SiO₂(101) surface in the α-cristobalite phase with a silanol number of 4.9 OH/nm² (single silanols), etch step (*NH)(*O)2SiF + CH3F(g) → (*NH)(*O)SiF2 + *OCH3 (CH3F breaking the Si-O back bond; NH in place of one of the site's O neighbours), 1.63 nm² supercell by rev-vdW-DF2//r²SCAN+rVV10 (remark: not checked against measurements) -> adsorption energy before reaction (negative if bound) -0.42 eV, reaction energy (from the separated reactants to the product) 1.11 eV, reaction energy (from the separated reactants to the product, at the best site found) 0.35 eV